Task: estimate the B3PW91 result for C14H14I6Sn in Cc, monoclinic (at 3 gigapascals).
Answer: calculated minimum direct band gap 1.493 eV

Task: estimate the LAK result for rock-salt CoO ((110) in-plane biaxial strain of +1.6%, no out-of-plane cell relaxation) (remark: not the ground state).
Answer: magnetic moment per atom 1.5 Bohr magnetons per atom

Q: What does DFT-PBEsol give for Cu1 F6 Hf1 in R-3, rhombohedral?
A: The DOS near EF (about ±0.2 eV) is 0.531 states/eV per atom, the spin polarization around the Fermi energy is -100 % and the largest local magnetic moment (spin contribution) is 0.791 μ_B.

Q: What does PBEsol+SOC give for Gd1 In1 Ni4 in F-43m, cubic?
A: The DOS near EF (about ±0.2 eV) is 0.678 states/eV per atom, the largest local magnetic moment (spin contribution) is 6.737 μ_B and the largest absolute orbital contribution to an atom's magnetic moment is 0.035 μ_B.